Computed values

At the DFT (PBEsol) level, Ba$_{2}$F$_{2}$Fe$_{2}$OS$_{2}$ (I4/mmm) (uniaxial strain ε = -2.4% along [001]) shows a net spin moment of 0.84 μB/atom.